First-principles data

r2SCAN+rVV10 run on clean Si(111)-2×2 with adatoms, reaction Sb(CH3)3(g) → Sb(CH3)2* + CH3* (dissociative adsorption; Sb(CH3)2 goes to the Si rest atom and CH3 to the Si adatom) at an adatom and the nearest rest atom (bare Si and bare Si), 1.54 nm² cell (remark: the path was followed in a higher electronic state; the surface has already gained unpaired spins) finished: zero-point correction to the activation barrier (from the adsorbed state) = -0.06 eV, zero-point correction to the adsorption energy before reaction = 0.03 eV
ωB97M-V/C-PCM//B3LYP-D4 run on aqueous reaction of HF with Hf(OH)3-NH2 (a model cluster for the oxidised surface of hafnium nitride) that breaks the Hf–N bond, 3 additional explicit water molecules, 1 M etchant, pathway in which the metal first binds the incoming group (remark: this method missed its lab check; the change with temperature is unreliable; the metal has fewer neighbors than in many solids, so may react far more easily than its film; the metal may hold too few waters; ωB97M-V's barriers on metals are below measured ones) finished: log10 of the Eyring rate per bond in s⁻¹ (80 °C, 1 mol/L of etchant) = 4.4
RPBE-D3//r2SCAN+rVV10 run on ZnEt2 adsorbed on bare amorphous HfO2, coverage 0.84 per nm², reacted: split into ZnC2H5 (on O) and C2H5 (on Hf), 1 Zn-C bond opened (remark: not checked against measurements; one small patch, and a learned potential made the glass; other products may be lower) finished: reactive adsorption energy from the gas (negative if exothermic) = -1.65 eV
HSE06 on r2SCAN+rVV10 geometries run on antipolar orthorhombic (Pbca) HfO2 with uncompensated vacancies on 3.12% of the O sites, clamped to the polar phase's (111) plane at 0% biaxial strain, in its own lowest orientation, Hf32O62 cell (remark: not checked against measurements) finished: theoretical band gap (counting any defect levels) = 2.3 eV